Simulation summary

We ran r2SCAN+DMFT at 600 K with a fixed double counting on TaMn [Pm-3m] and found that its relative resistivity variation (assumed scattering rate 1/τ → 0.1/τ) is 89 %. When WMnB₂ [Amm2, orthorhombic] is calculated with r2SCAN+DMFT at 600 K with a fixed double counting, the relative resistivity variation (assumed scattering rate 1/τ → 0.1/τ) is 25 %, the paramagnetic PF (DMFT, 600 K) is 0.0 μW/(cm K²) and the κel (DMFT, PM phase, T = 600 K) is 18.3 W/(m·K). We ran r2SCAN+DMFT at 600 K with a fixed double counting on Mn₆RuRh [P4/mmm, tetragonal] and found that its relative resistivity variation (assumed scattering rate 1/τ → 0.1/τ) is 4 %, its paramagnetic PF (DMFT, 600 K) is 0.0 μW/(cm K²) and its κel (DMFT, PM phase, T = 600 K) is 13.0 W/(m·K). When Fe₄Ni₃ [P1̄, triclinic] is calculated with r2SCAN+DMFT at 600 K with a fixed double counting, the relative resistivity variation (assumed scattering rate 1/τ → 0.1/τ) is 6 %, the paramagnetic PF (DMFT, 600 K) is 0.0 μW/(cm K²) and the κel (DMFT, PM phase, T = 600 K) is 18.4 W/(m·K). We ran r2SCAN+DMFT at 600 K with a fixed double counting on Mn2CoGe [Imm2] and found that its relative resistivity variation (assumed scattering rate 1/τ → 0.1/τ) is 1 %, its paramagnetic PF (DMFT, 600 K) is 0.0 μW/(cm K²) and its κel (DMFT, PM phase, T = 600 K) is 8.8 W/(m·K). We ran r2SCAN+DMFT at 600 K with a fixed double counting on TiMn₂ [P6₃/mmc, hexagonal] and found that its relative resistivity variation (assumed scattering rate 1/τ → 0.1/τ) is 48 %. We ran r2SCAN+DMFT at 600 K with a fixed double counting on MnFeB2 [Pmc21] (double counting: fixed, bands: r2scan, kelvin: 600) and found that its relative resistivity variation (assumed scattering rate 1/τ → 0.1/τ) is 14 % and its electron thermal conductivity at 600 K from dynamical mean-field theory is 13.07 W/(m·K). When MnSn₄ [I4/mmm, tetragonal] is calculated with r2SCAN+DMFT at 600 K with a fixed double counting, the relative resistivity variation (assumed scattering rate 1/τ → 0.1/τ) is 14 %, the paramagnetic PF (DMFT, 600 K) is 0.7 μW/(cm K²) and the κel (DMFT, PM phase, T = 600 K) is 20.3 W/(m·K). When Mn3FeSi4 [R3] is calculated with r2SCAN+DMFT at 600 K with a fixed double counting, the relative resistivity variation (assumed scattering rate 1/τ → 0.1/τ) is 40 % and the κel (DMFT, PM phase, T = 600 K) is 7.2 W/(m·K). When ZrTi₂Fe₉ [R3̄m, rhombohedral] is calculated with r2SCAN+DMFT at 600 K with a fixed double counting, the relative resistivity variation (assumed scattering rate 1/τ → 0.1/τ) is 11 % and the κel (DMFT, PM phase, T = 600 K) is 15.1 W/(m·K). When FeCoP [Pnma] is calculated with r2SCAN+DMFT at 600 K with a fixed double counting, the relative resistivity variation (assumed scattering rate 1/τ → 0.1/τ) is 6 %, the paramagnetic PF (DMFT, 600 K) is 0.1 μW/(cm K²) and the κel (DMFT, PM phase, T = 600 K) is 6.8 W/(m·K). We ran r2SCAN+DMFT at 600 K with a fixed double counting on Ti₂MnFe₃ [P6₃/mmc, hexagonal] and found that its relative resistivity variation (assumed scattering rate 1/τ → 0.1/τ) is 31 % and its κel (DMFT, PM phase, T = 600 K) is 13.9 W/(m·K).